First-principles data

PBEsol ΔSCF on r²SCAN+rVV10 geometries predicts that a surface Al atom (bonded to 2 F and O, and to F of the adsorbate; 0.2 Å below the adsorbate-free surface's top heavy atom) beside intact adsorbed BF3 on amorphous Al2O3 with 7.2 F per nm² (coverage 0.90 per nm²) (remark: its lab check passed, but had no case like this; one small patch, and a learned potential made the glass; the surface is metastable, as it has a lower form; a bond of the surface opens) has an Al 2p3/2 relative binding energy (substrate line set to zero) of 0.15 eV.